DFT results

We ran r²SCAN on Pd6AgAl2 (No. 69) and found that its density is 9.976 g cm⁻³, its mean nearest-neighbour (NN) spacing is 2.603 Å, its lattice parameter a is 4.182 Å, its unit cell dimension b is 10.21 Å, its length of lattice vector c is 12.49 Å and its mean bond length between the Ag site and its 12 nearest neighbours is 2.744 Å.

When Nb3Si2 (No. 127) is calculated with r²SCAN, the density is 7.016 g cm⁻³, the mean nearest-neighbour (NN) spacing is 2.536 Å, the lattice parameter a is 6.724 Å, the length of lattice vector c is 3.506 Å and the mean bond length between the Si site and its 9 nearest neighbours is 2.627 Å.

When Ti4MoRh3 (P4/mmm) is calculated with r²SCAN, the density is 8.242 g cm⁻³, the mean nearest-neighbour (NN) spacing is 2.661 Å, the lattice parameter a is 3.129 Å, the length of lattice vector c is 12.27 Å and the mean bond length between the Rh site and its 8 nearest neighbours is 2.699 Å.

When Yb2NiPdSb2 (No. 115) is calculated with PBEsol, the density is 9.591 g cm⁻³, the mean nearest-neighbour (NN) spacing is 2.739 Å, the lattice parameter a is 4.504 Å, the length of lattice vector c is 6.440 Å and the mean bond length between the Ni site and its 8 nearest neighbours is 2.733 Å.

Measurements on VS (phase not stated) find a density of 4.89 g/cm³. When VS (No. 225) is calculated with r²SCAN (remark: not the ground state), the density is 4.058 g cm⁻³, the mean nearest-neighbour (NN) spacing is 2.570 Å, the lattice parameter a is 5.141 Å and the minimum V–neighbor distance d_min is 2.570 Å.

Experimentally, SNF (P-421c) has a density of 2.326 g/cm³ (tetragonal, 293 K). When SNF (No. 114) is calculated with r2SCAN+D3(BJ), the density is 2.566 g cm⁻³, the mean nearest-neighbour (NN) spacing is 1.575 Å and the distance from nitrogen to the closest atom in its first coordination shell is 1.540 Å.

We ran PBEsol on PtPd2Ni6 (No. 12) and found that its density is 11.73 g cm⁻³, its mean nearest-neighbour (NN) spacing is 2.524 Å, its lattice parameter a is 8.132 Å, its unit cell dimension b is 3.627 Å, its length of lattice vector c is 7.711 Å and its ∠(a, c) of the conventional cell is 108.8 °.

When ScAuGa (No. 187) is calculated with PBEsol, the density is 9.637 g cm⁻³, the mean nearest-neighbour (NN) spacing is 2.669 Å, the lattice parameter a is 4.373 Å, the length of lattice vector c is 6.484 Å and the mean bond length between the Sc site and its 14 nearest neighbours is 3.038 Å.

When MgHg3STe3 (No. 25) is calculated with PBEsol, the density is 6.889 g cm⁻³, the mean nearest-neighbour (NN) spacing is 2.670 Å, the lattice parameter a is 4.476 Å, the unit cell dimension b is 8.923 Å, the length of lattice vector c is 6.281 Å and the mean bond length between the Mg site and its 4 nearest neighbours is 2.655 Å.

When MgCd5Se6 (C222) is calculated with HSE06, the density is 5.140 g cm⁻³, the mean nearest-neighbour (NN) spacing is 2.626 Å, the lattice parameter a is 6.110 Å, the unit cell dimension b is 18.35 Å, the length of lattice vector c is 6.110 Å and the mean bond length between the Se site and its 4 nearest neighbours is 2.647 Å.

We ran r²SCAN on Ga10N8AsP (C222) and found that its density is 5.801 g cm⁻³, its mean nearest-neighbour (NN) spacing is 2.015 Å, its lattice parameter a is 4.735 Å, its unit cell dimension b is 23.37 Å, its length of lattice vector c is 4.735 Å and its average distance from the Ga site to its first coordination shell is 1.986 Å.

When Fe5Tl (P4/mmm) is calculated with PBEsol, the density is 10.44 g cm⁻³, the length of lattice vector c is 8.941 Å and the mean bond length between the Tl site and its 14 nearest neighbours is 2.877 Å.

We ran r²SCAN on SbGaNAs (Pmm2) and found that its density is 5.753 g cm⁻³, its mean nearest-neighbour (NN) spacing is 2.197 Å, its lattice parameter a is 3.264 Å, its unit cell dimension b is 3.791 Å, its length of lattice vector c is 19.63 Å and its mean bond length between the Sb site and its 2 nearest neighbours is 2.222 Å.

When C10H8As3O6Nb (No. 5) is calculated with r2SCAN+D3(BJ), the density is 2.374 g cm⁻³, the mean nearest-neighbour (NN) spacing is 1.296 Å, the lattice parameter a is 10.10 Å, the unit cell dimension b is 14.93 Å, the length of lattice vector c is 6.480 Å and the ∠(a, c) of the conventional cell is 129.1 °.

When Ba2RuNbO6 (No. 123) (P4/mmm site ordering, fraction of unlike pairs = 33%) is calculated with r²SCAN, the density is 6.998 g cm⁻³ and the mean nearest-neighbour (NN) spacing is 2.161 Å.

When Ga8Te5Se3 (No. 6) (Pm site ordering, fraction of unlike pairs = 53%) is calculated with HSE06+D3, the density is 5.200 g cm⁻³, the mean nearest-neighbour (NN) spacing is 2.511 Å, the lattice parameter a is 6.832 Å, the unit cell dimension b is 3.962 Å, the length of lattice vector c is 16.90 Å and the ∠(a, c) of the conventional cell is 90.74 °.